First-principles data

Al$_2$AuKTe$_4$ [I4$_1$/acd], temperature: 300
functional: Boltzmann equation in r²SCAN
mean lattice thermal conductivity at 300 K by the Boltzmann equation in r2SCAN: 0.30 W/(m K)
lattice thermal conductivity in its worst direction at 300 K by the Boltzmann equation in r2SCAN: 0.27 W/(m K)
ratio of the best direction's lattice thermal conductivity to the worst's at 300 K by the Boltzmann equation in r2SCAN: 1.41
mean width of the phonons, as a share of their frequency, in r2SCAN at 300 K: 7.3 %
share of the lattice thermal conductivity that is tunnelling between modes in r2SCAN at 300 K: 61 %

BiLiSe$_2$(100) slab [P4$_1$2$_1$2]
functional: r²SCAN+rVV10
surface energy: 0.31 J/m2